Computed values

Q: What does SevenNet-0 (machine-learned potential) give for orthorhombic Ca3 Ga1 In2 Zn9 (Fmm2)?
A: The θ$_{D}$ from the mean sound velocity is 158.1 K.

Task: estimate the r2SCAN result for a hexagonal Au1 Ca1 P1(11$\bar{2}$0) slab (P6$_{3}$/mmc) (8.5 Å thick).
Answer: surface energy per unit area 0.9 J/m2

Task: estimate the PET-OMat-S (machine-learned potential) result for a Nb$_{\mathrm{Hf}}$ center in tetragonal As1 Hf2 Ni9 (P4/mmm) (1-in-8 replacement).
Answer: substitution energy E$_{sub}$ 1.2 eV

Task: estimate the PBEsol result for a tetragonal Cu1 Ni2(001) slab (I4$_{1}$/amd) (10.5 Å thick).
Answer: surface energy per unit area 2.2 J/m2

Task: estimate the r2SCAN result for a tetragonal Al1 Ca1 Si1 Zn2(100) slab (I$\bar{4}$m2) (6.0 Å thick).
Answer: electronic density of states near the Fermi level (within about 0.2 eV) 0.445 states/eV per atom

Task: estimate the MS0 result for Sc2HfRu3 (P4/mmm).
Answer: electronic density of states near the Fermi level (within about 0.4 eV) 0.610 states/eV per atom

Task: estimate the PET-OMAD-S (machine-learned potential) result for monoclinic Ge2 S1 Se1 Sn2 Te2 (Pm).
Answer: V/N 26 A^3/atom

Q: What does MACE-MPA-0 (machine-learned potential) give for a neutral Be$_{\mathrm{W}}$ center in tetragonal Be12 W1 (I4/mmm) (supercell of 52 atoms, under tungsten-rich conditions)?
A: The formation energy E$_{f}$ is 2.6 eV.

Task: estimate the HSE06 result for tetragonal Ge2 Hf2 Nb1 (P4/mbm).
Answer: enthalpy of formation -0.8 eV per atom

Q: What does HSE06 give for BaAuSbTe3 (P21/m)?
A: The V/N is 34 A^3/atom.

Q: What does PBEsol give for a hexagonal Pt2 Si3(10$\bar{1}$0) slab (P6$_{3}$/mmc) (6.8 Å thick)?
A: The electronic density of states near the Fermi level (within about 0.2 eV) is 0.587 states/eV per atom.

Q: What does optB88-vdW give for trigonal Al2 C2 Hf1 Zr3 (P3m1)?
A: The electronic density of states near the Fermi level (within about 0.4 eV) is 0.381 states/eV per atom.

Q: What does AM05 give for a Ga$_{\mathrm{Zn}}$ center in monoclinic As1 H1 Rb2 Zn1 (P2$_{1}$/m) (1-in-6 replacement)?
A: The net spin magnetization integrated over the cell is 0.999 μB and the largest atomic spin magnetic moment is 0.175 μB.

Task: estimate the PBEsol result for an orthorhombic Au1 Ni1 Sn2(010) slab (Pmmn) (9.0 Å thick).
Answer: electronic density of states near the Fermi level (within about 0.2 eV) 0.496 states/eV per atom

Q: What does sX-LDA give for orthorhombic As1 Li1 Sr1 (Pnma)?
A: The theoretical band gap is 1.4 eV.

Q: What does HSEsol give for a monoclinic Ba2 P1 Sb1 Sn1(010) slab (P2$_{1}$/m) (9.2 Å thick)?
A: The VBM depth below vacuum is 3.8 eV.

Task: estimate the LDA result for Al substituting for Zn in La2Rh3Zn (R-3m) (1 in 4).
Answer: electronic density of states near the Fermi level (within about 0.4 eV) 0.462 states/eV per atom

Q: What does r2SCAN give for a monoclinic Ba1 Pt2 Sb2(110) slab (C2/m) (4.8 Å thick)?
A: The workfunction is 3.2 eV.

Task: estimate the HSE06 result for a Cu$_{\mathrm{Cd}}$ center in orthorhombic As4 Cd2 Ge1 (Pnma) (1-in-8 replacement).
Answer: theoretical widest DOS gap near the Fermi level E$_{F}$ 0.469 eV and theoretical HOMO-LUMO gap 0.000 eV

Q: What does TM give for a hexagonal Be2 Hf1(11$\bar{2}$0) slab (P6/mmm) (11.3 Å thick)?
A: The electronic density of states near the Fermi level (within about 0.2 eV) is 0.874 states/eV per atom.

Q: What does r2SCAN give for a Cd$_{\mathrm{Fe}}$ center in cubic Fe1 Nb1 O6 Sr2 (Fm$\bar{3}$m) (1-in-4 replacement)?
A: The unit cell dimension a is 8.024 angstrom, the doped-site bond distance d$_{avg}$, averaged over the 6 nearest neighbours is 2.120 angstrom and the relative change in mean atomic volume is 2.640 %.

Q: What does PBEsol give for the (010) surface of Au8Ag3Al2 (Cmmm) (22.4 Å film)?
A: The surface energy per unit area is 1.2 J/m2.

Q: What does vdW-DF-C09 give for a neutral Ni$_{\mathrm{Au}}$ center in trigonal Au2 Cu1 Ni3 Sn6 (P$\bar{3}$1m) (periodic cell with 36 atoms)?
A: The electronic density of states near the Fermi level (within about 0.4 eV) is 0.454 states/eV per atom.

Q: What does HSE06 give for a Bi atom occupying an Al lattice site in B2 PdAl (1-in-16 replacement)?
A: The substitution energy E$_{sub}$ is 2.6 eV.